Formula	Symmetry	Case	Functional	V/N [Å3/atom]
TlAuGe2Br4	I4/mcm	-	r²SCAN+rVV10	27.5
LuTcB4	Cmmm, No. 65	-	DFT-r2SCAN	10.0
Ru3Be	P4/nmm	-	DFT-r2SCAN	12.1
Ca3Mg	Pm-3m, No. 221	-	r²SCAN+rVV10	36.4
LaNi2Bi2	P4/nmm	-	DFT-r2SCAN	22.1
K2ZrAs2O6	R-3m, No. 166	-	DFT-HSE06	15.9
SnGeCl2F2	Pc, No. 7	-	r²SCAN+rVV10	21.6
PuCr2B6	Immm	-	DFT-r2SCAN	9.1
LiNiIrH7	R3m, No. 160	-	DFT-PBEsol	7.1
CaBiTe2	P4/mmm, No. 123	-	DFT-r2SCAN	33.5
Li11Si6As5Te22	C2	-	r²SCAN+rVV10	27.0
Ba2Sr2Hg	I4/mmm, No. 139	-	DFT-r2SCAN	50.1
Pd4ZnAl3	Im-3m, No. 229	-	DFT-r2SCAN	14.1
ZrIr3B4	P63/m, No. 176	-	r²SCAN+rVV10	10.9
MgPtIn2	Fm-3m, No. 225	-	DFT-r2SCAN	19.2
RbTlBaCr2O8	R3m, No. 160	-	r²SCAN+rVV10	16.0
CaZn4Ga2Ge2	P4/mmm, No. 123	-	DFT-r2SCAN	17.8
CsCd4As2I3	C2	-	r²SCAN+rVV10	33.8
LiAgCrO4	R-3, No. 148	NSP calculation	r²SCAN+rVV10	14.1
Cu7Sb	P-6m2, No. 187	-	DFT-r2SCAN	12.8
Na2Ag2Br3Cl	P4/mmm, No. 123	-	DFT-r2SCAN	24.2
PtBeSi	P4/nmm, No. 129	-	DFT-r2SCAN	14.3
CeCl2F2	I4/mmm, No. 139	-	r²SCAN+rVV10	27.4
CaAl2Si2-type BaMg2As2	P-3m1, No. 164	-	DFT-r2SCAN	27.0